r2SCAN+U predicts that Tl2V2O7 (thallium vanadium oxide) (P2_1/c, #14) has a ΔE_f of -1.85 eV atom⁻¹.